## FE Hf0.5Zr0.5O2(111) (Pca2_1) between (111)-oriented iridium plates with no voltage across them, 6 cation planes thick, ordered alloy, fcc Ir strained to fit the film, abrupt single-domain model, polarization counted from cubic fluorite, with 1/2 O removed for each outermost cation at its top interface, polarized toward the top interface
PBEsol on r2SCAN+rVV10 geometries results
remark: not checked against measurements; includes any change in the interface's reconstruction
relative formation energy ΔE_f (stoichiometric interface as zero, O2 reservoir at 0 K, uncorrected): 2.92 eV per O removed

## shorted metal-ferroelectric-metal structure of Pca2_1 HfO2(001) with Ti-terminated TiN(111) as top and bottom electrodes, 8 cation planes thick, rock-salt TiN strained to fit the film, abrupt single-domain model, polarization counted from cubic fluorite, with 1/2 O removed for each outermost cation at its top interface, polarized toward the top interface
LDA on r2SCAN+rVV10 geometries results
remark: not checked against measurements; includes any change in the interface's reconstruction
relative formation energy ΔE_f (stoichiometric interface as zero, O2 reservoir at 0 K, uncorrected): 5.63 eV per O removed

## Pca2_1 Hf0.5Zr0.5O2(001) ferroelectric capacitor with RuAl(110) top and bottom electrodes in short circuit, 8 cation planes thick, ordered alloy, CsCl-type RuAl strained to fit the film, abrupt single-domain model, polarization counted from cubic fluorite, with 1 O removed for each outermost cation at its top interface, polarized away from the top interface
PBEsol with a finer k-mesh on r2SCAN+rVV10 geometries results
remark: not checked against measurements; includes any change in the interface's reconstruction
relative formation energy ΔE_f (stoichiometric interface as zero, O2 reservoir at 0 K, uncorrected): 3.62 eV per O removed